Computed values

compound, symmetry, theory, remark, result
GeRuS, Pmn21, DFT (r2SCAN), signs depend on the cell's orientation, second-order non-linear optical coefficient d33 -355 pm/V; second-order non-linear optical coefficient d31 -83.6 pm/V; second-order non-linear optical coefficient d32 0.79 pm/V
ThPtSn intermetallic, F-43m, DFT (r2SCAN), signs depend on the cell's orientation, second-order non-linear optical coefficient d14 -272 pm/V
CuAlTe2 (copper aluminum telluride), Pm, DFT (r2SCAN), signs depend on the cell's orientation, second-order non-linear optical coefficient d32 -20.5 pm/V; second-order non-linear optical coefficient d31 16.0 pm/V; second-order non-linear optical coefficient d11 14.2 pm/V; second-order non-linear optical coefficient d13 11.9 pm/V; second-order non-linear optical coefficient d12 3.91 pm/V; second-order non-linear optical coefficient d33 -0.74 pm/V
Bi10Mo3O24 (bismuth molybdenum oxide), C2, DFT (r2SCAN), signs depend on the cell's orientation, second-order non-linear optical coefficient d23 1.93 pm/V; second-order non-linear optical coefficient d14 -0.47 pm/V; second-order non-linear optical coefficient d16 -0.05 pm/V; second-order non-linear optical coefficient d22 0.01 pm/V
BaLa2S4 (barium lanthanum sulfide), I-42d, DFT (r2SCAN), signs depend on the cell's orientation, second-order non-linear optical coefficient d14 5.45 pm/V
ZnGaAlSe4 (zinc gallium aluminum selenide), I-4, DFT (r2SCAN), signs depend on the cell's orientation, second-order non-linear optical coefficient d14 21.7 pm/V; second-order non-linear optical coefficient d31 0.99 pm/V
BaGa2GeSe6, P1, DFT (r2SCAN), signs depend on the cell's orientation, second-order non-linear optical coefficient d13 -8.99 pm/V; second-order non-linear optical coefficient d33 8.75 pm/V; second-order non-linear optical coefficient d31 -7.48 pm/V; second-order non-linear optical coefficient d14 -7.43 pm/V
tetragonal Ag2HgI4, -, DFT (r2SCAN), signs depend on the cell's orientation, second-order non-linear optical coefficient d14 30.9 pm/V; second-order non-linear optical coefficient d31 -5.29 pm/V